Calculated properties

According to DD-r2SCAN, substitutional iridium (Ir_C) in diamond (C) (charge-state-specific ground-state geometry) has a lowest principal elastic dipole moment at charge 0 (positive sign: defect expands the lattice) of 37.2 eV, a second-largest principal component of the elastic dipole tensor for charge state 0 (positive if the defect expands the lattice) of 37.2 eV and a highest principal component of the elastic dipole tensor, P_max (charge state 0, positive for expansion of the host) of 48.0 eV.
At the r2SCAN level, Al-terminated theta-CuAl2(110) joined to Al2-terminated theta-CuAl2(110) through 8.2 × 10¹⁴ atoms cm⁻² of silicon (stack order bottom → top, close-packed rows ∥) (remark: an idealized interface) shows a net charge per unit area of the Si from Bader analysis of -11.3 e/nm².
At the PBEsol level, rutile TiO2 with 2 Al_Ti and 1 V_O per 8-f.u. cell (epitaxial (110) film at a biaxial strain of 0%, most stable of the arrangements tested, Cm phase, in the ideal rutile frame with a ≤ b) (remark: the same calculation in r2SCAN+rVV10 missed its lab check; r2SCAN+rVV10 missed a lab check of how strain shifts anatase's soft mode; undoped rutile TiO2 comes out much too soft) shows a soft-mode wavenumber along a of 264 1/cm, a soft-mode wavenumber along b of 264 1/cm, a c-axis soft-mode frequency of 129 1/cm, a fraction of the a-axis ionic permittivity due to the soft mode of 0.17, a soft-mode fraction of the ionic dielectric tensor component ε_ion,bb of 0.17 and a Δε_soft/ε_ion along c of 0.42.
At the r2SCAN level, an O atom (bonded to 1 Ga and 3 Zn; 2.57 Å from the defect) at an O vacancy (charge 0; the missing O was bonded to 1 Ga and 2 Zn; nearest metals Ga at 1.6 Å, Zn at 1.7 Å, Zn at 2.4 Å, Zn at 2.8 Å and Zn at 2.8 Å) in amorphous Ga-Zn oxide (Ga:Zn = 1:5) (remark: such values missed their lab check; a learned potential made the glass) shows a ¹⁷O quadrupole coupling C_Q (eQV_zz/h) of 2.17 MHz and an EFG asymmetry parameter η of 0.05.
At the TASK on r2SCAN geometries level, R3m InGaZnO4 with 25% of the Zn atoms replaced by W (3.1×10²¹ cm⁻³) (crystal with separate Ga and Zn layers, neutral dopants in a periodic supercell, undoped r2SCAN lattice parameters, Cs site symmetry, without SOC) (remark: not checked against measurements; another form is close in energy, and other methods may prefer it; its carriers are neither clearly free nor bound; the valence band edge is ill-defined) shows a dopant-induced shift ΔE of the lowest-lying sublevel of the majority-spin valence-band edge of -1.050 eV, a spectral weight of the lowest level of the split valence band edge (majority spin) of 9 %, a ΔE on doping, 2nd-lowest split VBM level (majority spin) of -0.501 eV, a majority-spin spectral weight carried by the second-lowest level arising from the splitting of the valence band maximum (VBM) of 15 %, a shift on doping of the third-lowest level into which the valence band edge splits (majority spin) of -0.453 eV and a spectral weight of the third-lowest level into which the valence band edge splits (majority spin) of 20 %.
According to transition-state theory on r2SCAN+rVV10, the reaction MoCl5 → MoCl4* + Cl* at a full inhibitor layer of C6H6 (bound by C6H6 → C6H5* + ½ H2; 2.7 per nm²) on W(110) (clean surface) (in-plane cell area 1.48 nm², pressure of the gas 10 Pa) (remark: not checked against measurements; each molecule is taken to wait as the bound ion; from a constrained structure, not a true saddle; the inhibitors move aside, over an unknown barrier; the rate leaves out the wait in a deeper state, so may be far too fast; the top may be a constrained point on the way into the layer; with estimated vibrations) has a log10 of the reverse rate constant in s⁻¹ at 400 °C of 3.4.
At the PBE0-D3(BJ) level, the gas-phase reaction Ge(NiPr2)4 → Ge(NiPr2)3 + NiPr2 shows a d(Ge-N) to the leaving ligand in the reactant of 1.858 angstrom, a sum of Wiberg-Mayer bond orders to the leaving ligand of 0.82, a relaxed stretching force constant of the bond being broken of 298 N/m, a q_Bader(LG), reactant (LG = leaving group) of -0.56 e and a ΔE_elec for dissociation into unrelaxed fragments of 322 kJ/mol.
According to LAK on r2SCAN geometries, an O atom (neighbours Zn at 1.95 Å (which has 4 O), Zn at 1.98 Å (3 O), Zn at 2.03 Å (4 O), Zn at 2.11 Å (4 O); 2.7 Å from the defect) at an O vacancy holding two H (charge +1; as two H on metals; the missing O was bonded to 1 In and 3 Zn; nearest metals Zn at 2.0 Å, Zn at 2.1 Å, In at 2.2 Å, Zn at 2.8 Å and Zn at 3.3 Å) in amorphous mixed oxide of indium, gallium and zinc in the atomic proportions 3:1:1 (remark: a learned potential made the glass; the structure isn't a minimum in HSE06; this form is never the stable one in HSE06) has an A_iso(¹⁷O) of -17.5 MHz, a smallest-magnitude principal value of the ¹⁷O hyperfine tensor of -2.6 MHz, a ¹⁷O hyperfine coupling Ayy (intermediate-magnitude principal value) of -2.7 MHz and a principal ¹⁷O HFCC (largest in magnitude) of -47.1 MHz.
According to optB88-vdW//rev-vdW-DF2, the reaction cyclo[C(CH3)(Si)CHCHCHCH]* → (MeCp)* + Si* on Si-terminated PtSi(011) (axes b < a < c) (remark: not checked against measurements) has a ΔrE for separately adsorbed species of 0.09 eV.
At the PBEsol level, a manganese atom occupying a silicon lattice site (Mn_Si) in orthorhombic NiSi [Pnma, no. 62] (remark: not checked against measurements) shows a ΔEf relative to the most stable Mn site (Ni-rich limit set by E_f = 0 for a native defect) of 0.00 eV, a ΔEf relative to the most stable Mn site (Si-rich limit set by E_f = 0 for a native defect) of 3.99 eV and a defect formation energy relative to the lowest-energy Mn site, with chemical potentials halfway between their extremes of 1.92 eV.
At the ωB97X-D3(BJ) level, gaseous SiMe2(OH)2⁺ (doublet, cation of: dihydroxydimethylsilane) shows a ZPE of 2.725 eV.
At the r2SCAN level, diffusion of interstitial chlorine in cubic Pd [Fm-3m, no. 225] (at the top of the highest barrier on the 3D diffusion pathway, 7 Pd neighboring Cl) (remark: run without spin, though r2SCAN would give the crystal moments) shows a lower vibrational energy ħω of Cl perpendicular to the migration path (host atoms fixed) of 49 meV and a higher vibrational energy ħω of Cl perpendicular to the migration path (host atoms fixed) of 49 meV.
At the ωB97X-D3(BJ) level, the bimolecular gas-phase addition step BH3 + WOCl4 → WH(BH2O)Cl4 (remark: a species has a lower, rearranged form) shows a product B-H distance for the bond that was broken of 4.03 angstrom, a B–H Mayer bond order in the product (broken bond) of 0.00, an interatomic distance R(W-H) of the newly created bond in the product of 1.68 angstrom, a W–H Mayer bond order in the product (new bond) of 0.90, an interatomic distance R(B-O) of the newly created bond in the product of 1.36 angstrom and a B–O Mayer bond order in the product (new bond) of 1.01.
At the LDA level, polar orthorhombic (Pca21) Hf0.5Zr0.5O2 ((001) thin film under +1% biaxial strain, one quasirandom Hf16Zr16O64 supercell) (remark: not checked against measurements) shows an average low-frequency dielectric constant at constant strain of 23.7, an εzz^S (static, z along the film normal) of 23.7, a direction-averaged optical permittivity of 5.33, an εaa(0) at fixed strain, a being the long axis of 20.9, a κ along b (static, fixed strain) of 26.6 and a static relative permittivity εr along the polar c-axis at constant strain of 23.7.
At the r2SCAN on r2SCAN+rVV10 geometries level, 2H-WS2 (P63/mmc) substitutionally doped with phosphorus to 3.7×10²⁰ cm⁻³ (1% of the sulfur sites) (bulk layered material, ordered neutral dopants, lattice constants fixed at pristine r2SCAN+rVV10 values, SOC neglected) (remark: not checked against measurements) shows a Fermi level depth below the valence band maximum (undoped host, rigid-band approximation, same hole concentration) of 0.268 eV and a N(EF) of the undoped host with rigid bands at the same hole concentration of 2.1e+21 per eV per cm³.
At the CCSD(T)//PBE0-D3(BJ) level, the gas-phase reaction AlMe(OH)2 → Al(OH)2 + Me (remark: not checked against measurements) shows a reaction enthalpy for bond cleavage at 298 K of 350.9 kJ/mol.
According to r2SCAN-D4/SMD//B3LYP-D4, hydrolysis of the Ge–S bond in the GeS2 cluster model GeH2(OH)-SGeH3 by H2O in aqueous solution (3 additional explicit water molecules, pure water, associative mechanism) (remark: this method missed its lab check; the change with temperature is unreliable; rough, as its top isn't a saddle) has a log10 of the reaction rate per bond in 1/s from the Eyring equation for pure water at 80 °C of -1.3 and a log10 of the reaction rate per bond in 1/s from the Eyring equation for pure water at 160 °C of -0.3.
At the harmonic transition-state theory on RPBE//rev-vdW-DF2 level, BH2N(C(CH3)(NCH3))(CH3)* → Me-amd* + BH2* on the Ir(111) surface (Me-amd: N,N'-dimethylacetamidinate) (remark: only an estimate, as no saddle converged; further bonds break past the saddle) shows a log10 of the backward rate constant in site⁻¹ s⁻¹ at 300 °C and unit coverages of 6.6 and a log10 of the reactive sticking probability at 300 °C of -4.7.
At the transition-state theory on ωB97M-V//r2SCAN+rVV10 level, the reaction BuCCH → C6H9* + H* (by C-H scission, opening one of the surface's Si-N bonds; BuCCH = 1-hexyne) on a-Si3N4 slab terminated by NH2 (4.3 nm⁻²) and NH (4.3 nm⁻²) (in-plane cell area 1.16 nm², pressure of the gas 10 Pa) (remark: r2SCAN+rVV10 missed its lab check on sticking probabilities; its edge-sharing tetrahedra may be unusually reactive; one patch of a glass that a learned potential made; the product can fall back, so it assumes a further step that takes 1 s; the slab has a lower form) shows a log₁₀ of the net reaction rate per surface site (s⁻¹) at 150 °C, side reactions ignored of -11.5, a log₁₀ of the net reaction rate per surface site (s⁻¹) at 250 °C, side reactions ignored of -10.0, a log₁₀ of the net reaction rate per surface site (s⁻¹) at 350 °C, side reactions ignored of -10.4 and a log₁₀ of the net reaction rate per surface site (s⁻¹) at 450 °C, side reactions ignored of -10.8.
According to transition-state theory on HSE06-D3(BJ)//r2SCAN+rVV10, the etch step (*Si)SiBr3 + HCl(g) → *SiH + SiBr3Cl(g) (HCl breaking the last Si-Si back bond) on Si(111), with one H on each top Si atom (1.15 nm² cell) (remark: r2SCAN+rVV10 missed its lab check on barriers) has a log10 of the elementary-step rate per free surface site in s⁻¹ from the gas at p = 1 Torr and T = 25 °C of -32.6, a log10 of the elementary-step rate per free surface site in s⁻¹ from the gas at p = 1 Torr and T = 250 °C of -17.4, a log10 of the elementary-step rate per free surface site in s⁻¹ from the gas at p = 1 Torr and T = 600 °C of -9.2, a log10(k/s⁻¹) for barrier crossing from the adsorbed state at 25 °C of -27.4 and a log10(k/s⁻¹) for barrier crossing from the adsorbed state at 250 °C of -10.7.
At the r2SCAN level, wurtzite Al0.67Sc0.33N with Hf on 12.5% of the cation sites and compensating vacancies on 4.17% of the cation sites (stress-free, one quasi-random Al24Sc16Hf6N48 cell) (remark: the same calculation in r2SCAN+rVV10 missed its lab check) shows an ion-clamped dielectric constant perpendicular to c of 5.33 and an εzz^∞ (z ∥ c) of 5.70.
At the r2SCAN molecular dynamics level, a knocked-on carbon atom in cubic SiC [F-43m, no. 216] (E_PKA = 24.8 eV, one run, T = 0 K, 184 atoms, CN = 4 (Si), initial velocity ≈3° off [110] and 33° off the PKA→bonded neighbor vector, impact parameter b = 0.2 Å to C 3.1 Å ahead) shows a PE at 2.25 fs, referenced to the perfect lattice of 2.80 eV, a PE at 3.39 fs, referenced to the perfect lattice of 6.33 eV, a PE at 5.19 fs, referenced to the perfect lattice of 10.93 eV, a PE at 7.29 fs, referenced to the perfect lattice of 9.40 eV, a PE at 11.31 fs, referenced to the perfect lattice of 10.83 eV and a PE at 16.66 fs, referenced to the perfect lattice of 15.60 eV.
According to PBEsol on r2SCAN+rVV10 geometries, perovskite BaTiO3 with 2 Y substituting for Ti and 1 O vacancy per 8 formula units (most stable configuration found, fully relaxed, P1 symmetry, pseudocubic a ≤ b ≤ c) (remark: not checked against measurements) has an average BEC of Ba along a of 2.72 e, an average Ba Born charge Z* parallel to b of 2.73 e, a mean cc component of the Born effective charge tensor of Ba of 2.84 e, an average BEC of Y along a of 4.65 e, an average Y Born charge Z* parallel to b of 4.67 e and a mean cc component of the Born effective charge tensor of Y of 4.89 e.
At the r2SCAN level, Si substituting for Al at the Σ5 (210)[001] symmetric tilt grain boundary in RuAl with the CsCl structure (replacing Al at the most open boundary site, coverage of one solute atom per 1.19 nm²) (remark: not checked against measurements) shows a bulk-to-segregation-site energy difference for the solute, substitutional in bulk RuAl as reference (negative = exothermic segregation) of 0.61 eV.
At the r2SCAN level, F on O's site in amorphous In-Ga oxide (In:Ga = 3:1) (charge -1, as a fluoride ion, with two electrons trapped near it, with F bonded to In at 2.10 Å, In at 2.18 Å) (remark: a learned potential made the glass; in a larger cell the conduction band may take its electrons) shows a maximum harmonic wavenumber ν̃_max of the defect atoms, host held fixed of 427 1/cm and a net Bader charge of that fluorine atom of -0.81 e.
According to B2GP-PLYP-D3(BJ)//ωB97X-D3(BJ), the gas-phase ion-pair formation e⁻ + MgH(vinyl) → MgH⁺ + C2H3⁻ + e⁻ (remark: not checked against measurements) has a 0 K thermochemical limit for the reaction of 9.42 eV.
According to r2SCAN, RbAu4In6 [P-6m2] (r2SCAN structure) has a Sharvin conductance per unit area through the (0001) plane of 0.523 ×10¹⁵ S/m², a Sharvin conductance per unit area through the (10-10) plane of 0.361 ×10¹⁵ S/m², a Sharvin conductance per unit area through the (11-20) plane of 0.366 ×10¹⁵ S/m² and a Sharvin conductance per unit area through the (10-11) plane of 0.492 ×10¹⁵ S/m².
At the PBEsol level, O interstitial at the coincidence-site-lattice interface between B20 CoSi(001) and N-terminated TiN(111) (interfacial solute density of one atom per 1.15 nm², 6:15 surface cells in coincidence at 0°, TiN side strained by 1.5% and -2.4%) (remark: the same calculation in r2SCAN missed its lab check; an idealized interface, with no sites tried inside the TiN; the interface was relaxed in a higher electronic state) shows a Rice-Wang ΔW_sep per solute, solute retained on the cleaved CoSi surface (< 0 embrittling) of -1.05 eV.
According to LAK + Boltzmann transport with a constant mean free path, cubic Au2HfAl [Fm-3m, no. 225] (r2SCAN-relaxed structure) (remark: the same calculation in r2SCAN missed its lab check; the lattice has imaginary phonons at 295 K in one or more functionals) has an apparent carrier concentration from the magnitude of the mean Hall coefficient at 295 K of 1.71 ×10²² cm⁻³ and a Hall mobility per nanometre of carrier mean free path (T = 295 K) of 2.68 cm² V⁻¹ s⁻¹.
According to r2SCAN+rVV10, the reaction P=O + NH3 → P(NH2)-OH of one molecule with one P=O bond in B/P co-doped amorphous silica (3 B and 2 P per 14 Si, Si28B6P4O75 supercell) (at one 1.46 Å bond picked for a low product, with the attacked P bonded to 4 O, and the double bond's O to 1 P) (remark: this method missed its lab check on reaction energies; the glass is a bond-switching model; other bonds change too) has a ΔrG at 25 °C and gas partial pressures of 1 bar each of 0.33 eV, a ΔrG at 400 °C and gas partial pressures of 1 bar each of 0.96 eV and a ΔrG at 900 °C and gas partial pressures of 1 bar each of 1.76 eV.
According to ωB97M-V//ωB97X-D3(BJ), the gas-phase dissociation ZnCl(OiPr) → ZnCl + OiPr (remark: not checked against measurements) has a bond strength (BDE, 0 K) of 3.58 eV.
According to HSE06, Cu_W defect in a free-standing 2H-WSe2 monolayer (remark: such sites, shapes and spins missed their lab check) has a nearest-neighbour Cu–Se distance in charge state -1 of 2.41 angstrom, a Cu Bader charge, charge state -1 of 0.51 e, a nearest-neighbour Cu–Se distance in charge state -2 of 2.42 angstrom and a Cu Bader charge, charge state -2 of 0.52 e.